{"compound": "Ba2O", "space_group": "P4/nmm", "method": "DFT-PBEsol", "volume [Å3/atom]": 39.4}
{"compound": "LiAu2SbS4", "space_group": "I-4", "method": "PET-OMat-S (machine-learned potential)", "volume [Å3/atom]": 23.4}